Crystal, Space group, Case, Theory, Remark, E_f [eV]
GaAl5P6, P3m1, "neutral Al vacancy (site 5 of 5), 36-atom cell, from the pure elements", PBEsol, -, 5.02
ordered MoS0.5Se1.5, P-3m1, "neutral vacant sulfur site, 36-atom cell, from the pure elements", PBE+D3(BJ), -, 3.50
K2NaNb3O9, P3m1, "neutral copper interstitial, 30-atom cell, from the pure elements", MACE-MPA-0+D3(BJ) (machine-learned potential), -, 2.44
Ni4AuCuSn2, R-3m, "neutral Ni vacancy (next to 1 Au, 3 Cu, 6 Ni and 4 Sn), 32-atom cell, from the pure elements", PET-OMat-S (machine-learned potential), -, 0.06
SnBiSbTe4, -, "neutral vacant tellurium site (next to 3 Sb and 3 Sn) in a sheet, 28-atom cell, from the pure elements", PET-OMAD-S+D3(BJ) (machine-learned potential), -, 1.77
anti-ThCr2Si2-type La2BiO2, -, "neutral vacant lanthanum site, 25-atom cell, from the pure elements", PET-OMAD-S (machine-learned potential), -, 6.54
Si4GeC3, P-43m, "neutral carbon on the germanium site, 32-atom cell, from the pure elements", SCAN, doubtful: it includes the strain energy of another functional's geometry, -3.10
Ti2Ge2SeS, P4mm, "neutral germanium on the titanium site (next to 4 Ge, 1 S and 4 Se), 24-atom cell, from the pure elements", PET-OMat-S+D3(BJ) (machine-learned potential), -, 3.64
Ba2CaOsO6, Fm-3m, "neutral vacant barium site, 30-atom cell, from the pure elements", PBEsol, doubtful: it includes the strain energy of another functional's geometry, 6.18
W4S3Se5, P3m1, "neutral W vacancy (site 1 of 4), 36-atom cell, from the pure elements", PBE+rVV10L, doubtful: it includes the strain energy of another functional's geometry, 4.62
Ti6AlSiC4, P-6m2, "neutral Al vacancy, 48-atom cell, from the pure elements", LDA, doubtful: it includes the strain energy of another functional's geometry, 3.16
Sb4SSe3Te2, P1, "neutral tellurium on the selenium site (site 1 of 3), 30-atom cell, from the pure elements", rev-vdW-DF2, -, 0.30
rock-salt ZrN, Fm-3m, "neutral vacant nitrogen site, 54-atom cell, N-rich", PBEsol, doubtful, 3.75
CrSiTe3, R-3, "neutral silicon self-interstitial, 30-atom cell, from the pure elements", LDA, doubtful: it includes the strain energy of another functional's geometry, 2.10
ordered AlP0.5As0.5, R3m, "neutral arsenic on the aluminum site (next to 1 As and 3 P), 28-atom cell, from the pure elements", optB86b-vdW, doubtful: it includes the strain energy of another functional's geometry, 2.61
SiSn, P3m1, "neutral Sn vacancy (next to 4 Sn), 24-atom cell, Si-rich", PBE, doubtful: it includes the strain energy of another functional's geometry, 0.00
HfZrS4, P-3m1, "neutral O interstitial, 36-atom cell, from the pure elements", PBE+D3(BJ), -, -0.94
KPt2Se3, R-3m, "neutral vacant selenium site, 24-atom cell, from the pure elements", WC, doubtful: it includes the strain energy of another functional's geometry, 2.67
MgZnTe2, P3m1, "neutral Mg vacancy, 36-atom cell, from the pure elements", PBEsol, -, 3.38
ordered Si0.5Ge0.5, P3m1, "neutral vacant germanium site (next to 4 Ge), 24-atom cell, Ge-rich", PET-OMat-S (machine-learned potential), -, 2.38
BaTiO3, Pm, "neutral hydrogen interstitial, 30-atom cell, from the pure elements", SCAN, doubtful: it includes the strain energy of another functional's geometry, 1.18
TiMo2PtS8, P3m1, "neutral sulfur on the molybdenum site (site 1 of 2), 36-atom cell, from the pure elements", PBE+D3(BJ), -, 5.83
ordered Ga0.5Al0.5P, R3m, "neutral aluminum on the phosphorus site (next to 1 Al and 3 Ga), 28-atom cell, from the pure elements", rSCAN, doubtful: it includes the strain energy of another functional's geometry, 3.72
CaMg2As2, P-3m1, "neutral vacant arsenic site, 30-atom cell, from the pure elements", PBE, -, 3.64
Hf2NbN3, Immm, "neutral vacant nitrogen site (site 2 of 2), 30-atom cell, from the pure elements", PBE, doubtful: it includes the strain energy of another functional's geometry, 2.89
TiMo7N8, P3m1, "neutral titanium on the molybdenum site (site 1 of 3), 32-atom cell, from the pure elements", r2SCAN, -, -2.52
NbSe2, -, "neutral vacant selenium site in a sheet, under +2.4% of biaxial strain in its plane, 36-atom cell, Nb-rich", PET-OMat-S (machine-learned potential), -, 0.96
Pd2Au, Immm, "neutral palladium on the gold site, 27-atom cell, Au-rich", PET-MAD-S 1.6 (machine-learned potential), -, 0.32
NaCl-type SnSe, -, "neutral oxygen interstitial, 32-atom cell, from the pure elements", MACE-MPA-0 (machine-learned potential), -, -1.23
Ag2AlGaTe4, I-4, "neutral vacant silver site (site 2 of 2), 32-atom cell, from the pure elements", PET-OMAD-S+D3(BJ) (machine-learned potential), -, 0.00
LiMg2Ga, Fm-3m, "neutral nitrogen interstitial, 32-atom cell, from the pure elements", PET-MAD-S 1.6 (machine-learned potential), -, -0.98
ZrW2, Fd-3m, "neutral vacant tungsten site, 24-atom cell, W-rich", r2SCAN, -, 4.47